Simulation summary

formula; case; theory; remark; ΔE_rxn per molecule (vs uncoated surface + gas, negative if favourable) [eV]; work function of the surface without the monolayer [eV]
clean Cu(100); ordered monolayer of the phosphonic acid C4H11O3P (R-PO(OH)2 → RPO3H* + ½ H2, R = butyl), 3.94 molecules per nm², 1 per cell; r²SCAN+rVV10 on rev-vdW-DF2 geometries; not checked against measurements; -2.19; 4.66